r2SCAN+rVV10 predicts that Rb3Pb2USe6 (space group C2/m, No. 12) has a calculated band gap Eg of 1.31 eV.

DFT (r2SCAN) gives Rh2ZnAl8 (space group C2/m, No. 12) a minimum Al–Al interatomic distance of 2.44 angstrom, a Rh–Al nearest-neighbor distance of 2.52 angstrom and a Zn–Al nearest-neighbor distance of 2.56 angstrom.

DFT (r2SCAN) predicts that YScTa2Ge2 (space group P4mm, No. 99) has a slope of ln(magnetic moment) vs. ln(volume) of 0.39 and a B of 117 GPa.

hybrid DFT (HSE06) predicts that FeCo8Ir2 (space group C2/m) has a calculated band gap Eg of 0.00 eV.

DFT (r2SCAN) predicts that Ir3Zn2Ga2 (space group R-3m, No. 166) has a lightness (L*) of 84, a CIELAB a* of -2, a b* value of 9 and a chroma in the CIE L*a*b* colour space of 9.

DFT (r2SCAN) gives La2CuAu3Ge4 (space group P-4m2) a mean ε2 over 800–2500 nm (interband only, no Drude term) of 28.

DFT (r2SCAN) predicts that CaTi3Bi4 (space group Fmmm, No. 69) has a Ca-3d N(EF) per eV per Ca atom of 0.099, a Ti-3d N(EF) per eV per Ti atom of 0.66, a Bi-6s N(EF) per eV per Bi atom of 0.005 and a Bi-6p N(EF) per eV per Bi atom of 0.13.

DFT (r2SCAN) predicts that CaAgSn2S4 (space group P2/m, No. 10) has an elastic stiffness C46 of 8.8 GPa.

DFT (r2SCAN) predicts that Pt4Ga3Al (space group R3) has a lightness (L*) of 76, a CIELAB a* of -3, a b* value of -2 and a chroma in the CIE L*a*b* colour space of 4.

DFT (r2SCAN) predicts that La2IrPd3Sn4 (space group P-4m2, No. 115) has a La 5d orbital occupancy per atom of 2.0, an occupied La 5d band center relative to the Fermi level of -2.30 eV, a La 4f orbital occupancy per atom of 0.2, an occupied La 4f band center relative to the Fermi level of -1.75 eV, an Ir 5d orbital occupancy per atom of 8.2 and an occupied Ir 5d band center relative to the Fermi level of -2.49 eV.

DFT (r2SCAN) predicts that Nb6WPt (space group I4/mmm, No. 139) has a real part of the dielectric constant at a wavelength of 633 nm of -11 and an imaginary part of the dielectric constant at a wavelength of 633 nm of 31.

r2SCAN+U predicts that Na2Li2NiF6 (space group P-31m, No. 162) has a Bader volume averaged over Na sites of 7.9 Å³, a Bader volume averaged over Li sites of 2.8 Å³, a Bader volume averaged over Ni sites of 8.9 Å³ and a Bader volume averaged over F sites of 14.4 Å³.